Simulation summary

According to vdW-DF2, a (100)-oriented surface of PbCdSnTe3 [Imm2] (6.6 Å film) has a calculated band gap of 0.0 eV.

At the HSE06 level, a (100) thin film of Sc4FeCo3 (about 9 Å thick ({110} on the underlying cubic axes), with Ni for the outermost Co) shows a calculated band gap of 0.0 eV.

According to HSE03, a (001)-oriented surface of Ta2WC3 [I4/mmm] (6.6 Å film) has a calculated band gap of 0.0 eV.

According to HSE06, Pd2PtGe2 [Cmc21] has a calculated band gap of 0.0 eV.